DFT results

crystal, space group, case, theory, remark, result, lab value
monoclinic Fe3Si4, C2/m, "(010) face, 9.0 Å film", HISS, -, magnetic moment 1.1 Bohr magnetons per atom, -
cubic cesium hexafluoroscandate, Fm-3m, -, WC, doubtful: it includes the strain energy of another functional's geometry, ΔH_f -3.3 eV/atom, -
orthorhombic gallium, Cmcm, "(010) face, 12.0 Å film", DFT-r2SCAN, -, surface energy σ 0.7 J/m2, Ga (Cmce): mean surface energy = 0.77 J/m² (293 K)
tetragonal Ta4WRu, P4/mmm, "(110) face, 4.5 Å film", r2SCAN+SOC, doubtful: it includes the strain energy of another functional's geometry, surface energy σ 2.9 J/m2, -
WFeIr6, P4/mmm, "Au substituting for Ir (site 2 of 2), 1 in 24", DFT-r2SCAN, -, D(E) averaged from about 0.4 eV below to about 0.4 eV above E_F 0.577 states/eV per atom; total spin moment m_s of the cell 0.000 μ_B; maximum site-projected spin moment 3.448 μ_B, -
tetragonal Ir2AuZn3, P4/mmm, "(110) face, 6.5 Å film", DFT-PBEsol, -, surface energy σ 1.7 J/m2, -
ScSbSeTe2, -, "As_Se center in a sheet, 1 in 4", PET-OMAD-S (machine-learned potential), -, ΔE_sub 1.5 eV, -
tetragonal BeCN2, I-4m2, "(100) face, 11.8 Å film", r2SCAN+rVV10, -, electron affinity 2.0 eV, -
monoclinic ordered Sn0.25Si0.75, Cm, "V_Sn⁰ center, 40-atom cell", DFT-HSE06, -, calculated HOMO-LUMO energy gap ΔE_HL 0.000 eV, -
HfPtSe3Te, Cm, "sheet, 1 layer", DFT-r2SCAN, doubtful: it includes the strain energy of another functional's geometry, ΔH_f -0.8 eV/atom, -
rhombohedral ordered Mg0.2Cd0.4Zn0.4Se, R3m, "Se_i⁰ center, 40-atom cell, from the pure elements", SCAN+rVV10, doubtful: it includes the strain energy of another functional's geometry, formation enthalpy 1.4 eV, -
hexagonal YVN2, P6_3/mmc, -, DFT-r2SCAN, -, lattice parameter a 3.098 Å; unit-cell edge length c 10.71 Å; crystal density 6.260 g/cc; average nearest-neighbor distance 2.195 Å; minimum interatomic distance 2.153 Å, -
4H(a)-tantalum diselenide, -, "Pt_Ta center (site 1 of 3), 1 in 16", r2SCAN+D3(BJ), -, average of the 6 shortest interatomic distances from the doping site 2.621 Å, -
Ag3CuCo2Sn2, R-3m, "neutral Sn vacancy, 32-atom cell, from the pure elements", DFT-HSE06, doubtful: it includes the strain energy of another functional's geometry, formation enthalpy 0.2 eV, -
TaRh2Al, P4/mmm, -, PET-OMAD-S (machine-learned potential), -, frequency of the lowest Γ-point optical mode (negative values denote imaginary frequencies) 126.2 cm^-1, -
CaRh2GaGe, I4mm, -, DFT-r2SCAN, -, ΔH_f -0.8 eV/atom, -
orthorhombic Nb3W3Mo2, Immm, "(010) face, 9.0 Å film", HSE12, -, E_vac − E_F 4.7 eV, -
hexagonal SrMgCu2, P6_3/mmc, "V_Cu⁰ center, 32-atom cell", DFT-PBEsol, -, D(E) averaged from about 0.4 eV below to about 0.4 eV above E_F 0.489 states/eV per atom, -
CdZn6Se7, R3m, -, HISS, -, calculated widest gap in the density of states around E_F 2.361 eV; calculated HOMO-LUMO energy gap ΔE_HL 2.361 eV, -
orthorhombic ordered In0.25Ga0.75As0.125P0.375Sb0.5, Fmm2, -, DFT-HSE06, -, crystal density 5.170 g/cc; average nearest-neighbor distance 2.529 Å; lattice parameter a 8.386 Å; lattice constant b 8.395 Å; unit-cell edge length c 23.77 Å; average distance between P and its 4 nearest neighbours 2.505 Å, -
Sc3Zr, C2/m, "neutral Zr vacancy, 32-atom cell", DFT-HSE06, -, D(E) averaged from about 0.4 eV below to about 0.4 eV above E_F 1.192 states/eV per atom, -
Mg14MnBi, P-6m2, -, DFT-r2SCAN, -, lattice parameter a 6.345 Å; unit-cell edge length c 10.29 Å, -
Ti2ZnGe3, Amm2, "(110) surface, 7.7 Å film", DFT-HSE06, -, E_vac − E_F 4.2 eV, -
zinc blende ZnS, F-43m, "Si_S center, 1 in 16", DFT-r2SCAN, -, total spin moment m_s of the cell 2 μ_B; maximum site-projected spin moment 0.511 μ_B, -